{"formula": "β-ZrF4(100) with one ZrF4 adunit", "case": "added Zr atom (originally bonded to 6 F) carrying 1 OH (the surface has 1 F fewer), 1.54 nm² cell", "xc": "r2SCAN+rVV10", "Zr Bader charge [e]": 2.84, "Q_Bader(ligands, total) [e]": -0.63, "displacement of the Zr atom away from the surface [Å]": -0.27, "d_min(Zr–surface) [Å]": 2.12, "number of unbroken bonds between the Zr atom and the surface": 4}